Calculations on Na_{Cu} in TiCu₂Al (space group Fm-3m) (1/16 substitution) with HSE03 yield a density of states within about 0.4 eV of the Fermi level of 0.359 states/eV per atom.

With GGA-PBEsol, we obtain for Cr_{Sn} in gray tin (tin) (1/32 substitution) a density of states within about 0.4 eV of the Fermi level of 0.213 states/eV per atom and a largest spin moment on one atom of 3.329 μB.